Computed values

Crystal & System & Method & Remark & Result \\
\hline
OH-terminated amorphous Al$_{2}$O$_{3}$ (7.2 OH nm⁻²) & O atom (bonded to C and Si; one of 3 alike) of intact adsorbed Si(OEt)4, coverage 0.45 per nm² & PBEsol ΔSCF on r²SCAN+rVV10 geometries & not checked against measurements; one small patch, and a learned potential made the glass; the surface is metastable, as it has a lower form & core-level O 1s binding-energy shift (relative to O bonded to C and Si in gaseous Si(OEt)4) 0.40 eV \\
bare Cu2O(111) & O atom (in C11H19O2; bonded to C, and to Cu of the surface; one of 2 alike) of reacted 2,2,6,6-tetramethyl-3,5-heptanedione (enol) (split into C11H19O2 (on Cu) and H (on O)), coverage 0.81 per nm² & r²SCAN ΔSCF on r²SCAN+rVV10 geometries & not checked against measurements; another termination may be more stable; the surface is metastable, as it has a lower form; includes a rearrangement of the slab; other products may be lower; less sure, as electrons probably drifted into a level that the hole pulls down & core-level O 1s binding-energy shift (relative to O bonded to C in gaseous Hthd) -0.15 eV; final-state (screening) part of the O 1s shift (relative to O bonded to C in gaseous Hthd) -1.79 eV \\